Calculated properties

r²SCAN+rVV10 predicts that Ba2MgAu3Sb4 [P-4m2] has a reflectance at 450 nm of 46 %, a reflectance at 550 nm of 46 %, a reflectance at 633 nm of 42 % and a reflectance at 650 nm of 41 %.

DFT-r2SCAN predicts that Ca2Cu9Zn3 [C222] has a reflectance at 450 nm of 59 %, a reflectance at 550 nm of 70 %, a reflectance at 633 nm of 79 % and a reflectance at 650 nm of 80 %.

r²SCAN+rVV10 predicts that La8SiAs3Te4 [R-3m] has a reflectance at 450 nm of 31 %, a reflectance at 550 nm of 29 %, a reflectance at 633 nm of 23 % and a reflectance at 650 nm of 23 %.

DFT-r2SCAN gives Ti2Ni2Sn [Cmmm] a reflectance at 450 nm of 55 %, a reflectance at 550 nm of 52 %, a reflectance at 633 nm of 54 % and a reflectance at 650 nm of 54 %.

DFT-r2SCAN predicts that ordered RuGe0.5Si0.5 [P4/mmm] has a reflectance at 450 nm of 47 %, a reflectance at 550 nm of 43 %, a reflectance at 633 nm of 44 % and a reflectance at 650 nm of 44 %.

DFT-r2SCAN gives Ag3Ga2Al4 [P-1] a reflectance at 450 nm of 76 %, a reflectance at 550 nm of 78 %, a reflectance at 633 nm of 80 % and a reflectance at 650 nm of 80 %.

DFT-r2SCAN predicts that YNiP [P63/mmc] has a reflectance at 450 nm of 33 %, a reflectance at 550 nm of 37 %, a reflectance at 633 nm of 48 % and a reflectance at 650 nm of 50 %.

DFT-r2SCAN gives YIn2Sn2 [Cmcm] a reflectance at 450 nm of 73 %, a reflectance at 550 nm of 72 %, a reflectance at 633 nm of 73 % and a reflectance at 650 nm of 74 %.

DFT-r2SCAN gives Zr2Ta3Rh [P63/mmc] a reflectance at 450 nm of 52 %, a reflectance at 550 nm of 61 %, a reflectance at 633 nm of 63 % and a reflectance at 650 nm of 63 %.

DFT-r2SCAN predicts that Y3Mg3PdAu2 [P-62m] has a reflectance at 450 nm of 49 %, a reflectance at 550 nm of 66 %, a reflectance at 633 nm of 62 % and a reflectance at 650 nm of 61 %.

DFT-r2SCAN gives Au3Sb2 [R-3m] a reflectance at 450 nm of 81 %, a reflectance at 550 nm of 84 %, a reflectance at 633 nm of 83 % and a reflectance at 650 nm of 82 %.

DFT-r2SCAN predicts that IrPt2 [I4/mmm] has a reflectance at 450 nm of 74 %, a reflectance at 550 nm of 75 %, a reflectance at 633 nm of 78 % and a reflectance at 650 nm of 78 %.